formula; method; radiative electron capture coefficient [10⁻¹³ cm³/s]
Mg–As in Ga32In4N36; HSE06 momentum matrix elements and transition energies; 0.321
Hg incorporated into Al8Ga27In1N36; HSE06 momentum matrix elements and transition energies; 0.642
Hg in Al6Ga30N36; HSE06 momentum matrix elements and transition energies; 0.591